When orthorhombic Sc11Pt4Al9 (#65) is calculated with r²SCAN, the density of states at the Fermi level is 0.43 per eV per atom. We ran r²SCAN on orthorhombic Ca5Ga2 (#72) and found that its density of states at the Fermi level is 0.22 per eV per atom. We ran r²SCAN on hexagonal Co6RhIr (#187) and found that its density of states at the Fermi level is 0.72 per eV per atom. When orthorhombic Sc4O (#64) is calculated with r²SCAN, the density of states at the Fermi level is 0.79 per eV per atom. We ran r2SCAN+rVV10 on monoclinic RaAs3 (#12) and found that its density of states at the Fermi level is 0.038 per eV per atom. When tetragonal ZrNi2Ga5 (#139) is calculated with r²SCAN, the density of states at the Fermi level is 0.31 per eV per atom. When orthorhombic Pd4Cu3Sb (#51) is calculated with r²SCAN, the density of states at the Fermi level is 0.32 per eV per atom. We ran r²SCAN on NiRuSb4 (P2/m) and found that its density of states at the Fermi level is 0.21 per eV per atom. When rhombohedral Mn2AuC (#166) is calculated with r²SCAN, the density of states at the Fermi level is 0.32 per eV per atom. We ran r²SCAN on orthorhombic Sr3Pd2Sn7 (#65) and found that its density of states at the Fermi level is 0.45 per eV per atom. When tetragonal Nb2Pd9Bi (#123) is calculated with r²SCAN, the density of states at the Fermi level is 0.57 per eV per atom. When Ca3Pd2In3Ge (P-62m) is calculated with r²SCAN, the density of states at the Fermi level is 0.31 per eV per atom. We ran r²SCAN on tetragonal TiNi4P2 (#136) and found that its density of states at the Fermi level is 0.73 per eV per atom. When YMg11Pd (C2/m) is calculated with r²SCAN, the density of states at the Fermi level is 0.51 per eV per atom. We ran r²SCAN on Dy5Ir4Si10 (P4/mbm) and found that its density of states at the Fermi level is 0.35 per eV per atom. We ran r²SCAN on hexagonal V4AuGaN2 (#187) and found that its density of states at the Fermi level is 0.50 per eV per atom.